DFT results

Compound & Space group & Functional & Result \\
\hline
BaIn$_4$Ge$_2$ & #136 & r2SCAN meta-GGA & ε$_2$^inter(3 eV) 11; ε$_2$^inter(5 eV) 4.1 \\
Sr$_2$Ca$_2$Mg$_3$ & #65 & r2SCAN meta-GGA & ε$_2$^inter(3 eV) 4.8; ε$_2$^inter(5 eV) 1.9 \\
CaTa$_2$Rh$_3$ & #123 & r2SCAN meta-GGA & ε$_2$^inter(3 eV) 19; ε$_2$^inter(5 eV) 12 \\
Th$_3$CmO$_8$ & #166 & r2SCAN meta-GGA & ε$_2$^inter(3 eV) 0.67; ε$_2$^inter(5 eV) 0.82 \\
CaSbTe$_2$F & #129 & r2SCAN+rVV10 & ε$_2$^inter(3 eV) 4.8; ε$_2$^inter(5 eV) 6.5 \\
Pb$_8$Te & #139 & r2SCAN meta-GGA & ε$_2$^inter(3 eV) 15; ε$_2$^inter(5 eV) 2.5 \\
YNi4Pt & Cmmm & r2SCAN meta-GGA & ε$_2$^inter(0.5 eV) 65; ε$_2$^inter(0.75 eV) 54; ε$_2$^inter(1 eV) 46; ε$_2$^inter(1.25 eV) 37; ε$_2$^inter(1.5 eV) 30; ε$_2$^inter(2 eV) 22 \\
SrZn$_2$Ga$_6$ & #123 & r2SCAN meta-GGA & ε$_2$^inter(3 eV) 15; ε$_2$^inter(5 eV) 3.3 \\
SrMgAuGe2 & I-4m2 & r2SCAN meta-GGA & ε$_2$^inter(3 eV) 13; ε$_2$^inter(5 eV) 7.3 \\
La$_5$AgAu$_4$ & #123 & r2SCAN meta-GGA & ε$_2$^inter(0.5 eV) 32; ε$_2$^inter(0.75 eV) 27; ε$_2$^inter(1 eV) 23; ε$_2$^inter(1.25 eV) 19; ε$_2$^inter(1.5 eV) 14; ε$_2$^inter(2 eV) 18 \\
Ca$_4$Pd$_3$Ga & #25 & r2SCAN meta-GGA & ε$_2$^inter(3 eV) 6.1; ε$_2$^inter(5 eV) 3.9 \\
MoRhPt$_2$ & #25 & r2SCAN meta-GGA & ε$_2$^inter(0.5 eV) 78; ε$_2$^inter(0.75 eV) 62; ε$_2$^inter(1 eV) 58; ε$_2$^inter(1.25 eV) 54; ε$_2$^inter(1.5 eV) 51; ε$_2$^inter(2 eV) 47 \\
FePt4 & I4/m & r2SCAN meta-GGA & ε$_2$^inter(3 eV) 15; ε$_2$^inter(5 eV) 5.6 \\
ordered Zr$_{0.5}$Ti$_{0.5}$Cr$_2$ & #216 & r2SCAN meta-GGA & ε$_2$^inter(3 eV) 20; ε$_2$^inter(5 eV) 9.5 \\
CaNiCuGa & R3m & r2SCAN meta-GGA & ε$_2$^inter(0.5 eV) 22; ε$_2$^inter(0.75 eV) 9.1; ε$_2$^inter(1 eV) 7.8; ε$_2$^inter(1.25 eV) 12; ε$_2$^inter(1.5 eV) 9.1; ε$_2$^inter(2 eV) 8.2 \\
Ti$_2$WAu & #123 & r2SCAN meta-GGA & ε$_2$^inter(0.5 eV) 53; ε$_2$^inter(0.75 eV) 31; ε$_2$^inter(1 eV) 28; ε$_2$^inter(1.25 eV) 25; ε$_2$^inter(1.5 eV) 23; ε$_2$^inter(2 eV) 28 \\
BaCu2Zn3 & Cmcm & r2SCAN meta-GGA & ε$_2$^inter(0.5 eV) 106; ε$_2$^inter(0.75 eV) 80; ε$_2$^inter(1 eV) 41; ε$_2$^inter(1.25 eV) 26; ε$_2$^inter(1.5 eV) 19; ε$_2$^inter(2 eV) 13 \\
Au$_5$ZnIn & #63 & r2SCAN meta-GGA & ε$_2$^inter(0.5 eV) 70; ε$_2$^inter(0.75 eV) 37; ε$_2$^inter(1 eV) 29; ε$_2$^inter(1.25 eV) 30; ε$_2$^inter(1.5 eV) 29; ε$_2$^inter(2 eV) 17 \\
MgPd2Ag6 & C2/m & r2SCAN meta-GGA & ε$_2$^inter(3 eV) 6.7; ε$_2$^inter(5 eV) 4.1 \\
ordered Ta$_{0.5}$Nb$_{0.5}$MoB$_2$ & #38 & r2SCAN meta-GGA & ε$_2$^inter(3 eV) 15; ε$_2$^inter(5 eV) 16 \\
Sr$_4$GaAs$_4$ & #137 & r2SCAN+rVV10 & ε$_2$^inter(0.5 eV) 20; ε$_2$^inter(0.75 eV) 6.7; ε$_2$^inter(1 eV) 4.6; ε$_2$^inter(1.25 eV) 1.5; ε$_2$^inter(1.5 eV) 1.6; ε$_2$^inter(2 eV) 2.7 \\
YZrAu$_4$ & #123 & r2SCAN meta-GGA & ε$_2$^inter(0.5 eV) 21; ε$_2$^inter(0.75 eV) 14; ε$_2$^inter(1 eV) 20; ε$_2$^inter(1.25 eV) 25; ε$_2$^inter(1.5 eV) 20; ε$_2$^inter(2 eV) 22 \\
LaIrIn & #12 & r2SCAN meta-GGA & ε$_2$^inter(0.5 eV) 58; ε$_2$^inter(0.75 eV) 49; ε$_2$^inter(1 eV) 27; ε$_2$^inter(1.25 eV) 22; ε$_2$^inter(1.5 eV) 21; ε$_2$^inter(2 eV) 18 \\
MgZrIn & Amm2 & r2SCAN meta-GGA & ε$_2$^inter(0.5 eV) 53; ε$_2$^inter(0.75 eV) 36; ε$_2$^inter(1 eV) 30; ε$_2$^inter(1.25 eV) 23; ε$_2$^inter(1.5 eV) 18; ε$_2$^inter(2 eV) 17 \\